YNi3ZnAl (P2/m, No. 10) | r2SCAN | elastic modulus c44 63.8 GPa | elastic modulus c55 61.7 GPa | elastic modulus c66 68.2 GPa | elastic modulus c15 7.6 GPa | elastic modulus c25 -13.0 GPa | elastic modulus c35 -0.4 GPa